* potassium cadmium tin sulfide (K₂CdSnS₄) (#5), (100) slab, 7.1 Å film: r2SCAN electron affinity χ 3.55 eV
* (010) Cd₃ZnS₃Se surface (#8), 8.1 Å film: HISS electron affinity χ 3.70 eV
* K2NaCrF6 (Fm-3m), (110) surface, 11.7 Å film: r2SCAN electron affinity χ 2.33 eV
* (110) Si-III surface, 7.0 Å film, hydrogen-capped: r2SCAN electron affinity χ 3.58 eV
* RbCl3 (P-1), (100) surface, 22.0 Å film: LDA electron affinity χ 4.79 eV
* (010) Bi₃TeSe₃ surface (#11), 8.1 Å film: PBEsol electron affinity χ 4.39 eV
* (100) ScAlO₃ perovskite surface, 5.2 Å film: LDA electron affinity χ 3.16 eV
* BaGaAlTe4 (P4/nbm), (100) surface, 4.2 Å film: r2SCAN electron affinity χ 3.30 eV
* ytterbium gold antimonide (YbAuSb), (101̄0)-oriented film, about 8 Å thick, with Cu for the outermost Au: HSE06 (remark: doubtful) electron affinity χ 3.81 eV
* (010) ordered Sr₀.₂Ca₀.₈O surface (#12), 3.4 Å film: r2SCAN electron affinity χ 1.10 eV
* (100) ordered Mg₀.₇₅Zn₀.₂₅O surface (#44), 7.0 Å film: vdW-DF-C09 electron affinity χ 2.64 eV
* half-Heusler ZrNiGe (F-43m), (110) surface, 4.1 Å film: r2SCAN electron affinity χ 3.62 eV
* Hg2Zn3Te5 (R3m), (11-20) surface, 4.4 Å film: r2SCAN electron affinity χ 3.44 eV
* (100) K₂MgGeS₄ surface (#5), 10.6 Å film: WC electron affinity χ 3.01 eV
* (001) CaCO₃ surface (#2), 18.7 Å film: r2SCAN electron affinity χ 1.02 eV
* (110) BiAsSe surface (#62), 8.7 Å film: mBEEF electron affinity χ 3.98 eV
* avogadrite (KBF₄), (100) slab, 8.6 Å film: r²SCAN+rVV10 electron affinity χ 0.35 eV
* rubidium gold chloride (Rb₂AuCl) (#166), (101̄0) slab, 8.1 Å film: HSE06 electron affinity χ 2.02 eV
* magnesium zinc oxide (Mg₅ZnO₆) (#115), (110) slab, 4.0 Å film: HSEsol electron affinity χ 2.89 eV
* La2LuScO6 (P3m1), (11-20) surface, 5.6 Å film: r²SCAN+rVV10 electron affinity χ 1.18 eV
* HgSe, neutral Hg vacancy in a sheet, 32-atom cell: r²SCAN+rVV10 electron affinity χ 4.03 eV
* cesium potassium gold arsenide (Cs₃K₂AuAs₂) (#166), (112̄0) slab, 8.9 Å film: HISS electron affinity χ 1.88 eV
* Zn2SiO4 (I-42m), (101) surface, 12.1 Å film: PBEsol electron affinity χ 4.45 eV
* (100) Ag₃AsS₄ surface (#121), 14.1 Å film: LDA electron affinity χ 5.03 eV